Computed values

Formula & Symmetry & Case & Method & Remark & Result \\
\hline
monoclinic ZrO2 & P21/c & Cl on O's site next to Ta on Zr's site, charge +1, spin 1/2, on the O site with 3 Zr at a mean 2.09 Å, about C1 symmetry, nucleus: Zr with 7 O at 2.04 to 2.32 Å, 4.0 Å from the atom with the most spin & HSE06 & not checked against measurements & ⁹¹Zr quadrupole coupling constant C$_Q$ -23.3 MHz; asymmetry of the EFG tensor 0.76 \\
HfZrO4 & Pc & Al on Hf's site next to F on O's site, polar orthorhombic phase, Hf and Zr in alternate (001) planes, charge -1, spin 1/2, on the O site with 2 Hf and 1 Zr at a mean 2.11 Å, about C1 symmetry, nucleus: Zr with 6 O at 2.05 to 2.25 Å and 1 F at 2.56 Å, with the most spin & r2SCAN on HSE06 geometries & not checked against measurements & ⁹¹Zr quadrupole coupling constant C$_Q$ -55.9 MHz \\
zircon (ZrSiO$_4$) & - & fluorine-phosphorus pair (F$_\text{O}$–P$_\text{Si}$), charge +1, spin 1/2, about Cs symmetry, nucleus: Zr with 7 O at 2.11 to 2.27 Å and 1 F at 2.23 Å, 3.53 Å from the atom with the most spin & r2SCAN on HSE06 geometries & this charge is never the stable one & ⁹¹Zr quadrupole coupling constant C$_Q$ -25.4 MHz; spin density integrated over the atom's Voronoi cell 0.015 electrons \\